Computed values

[HSE06+D3] AlPS4 (space group C2/m), free-standing 2D crystal, layer count 1: computed lowest direct bandgap = 3.492 eV
[LDA] TiAl (space group I41/amd): D(E) averaged from about 0.2 eV below to about 0.2 eV above EF = 0.622 states/eV per atom, average vF = 2.668 10⁵ m/s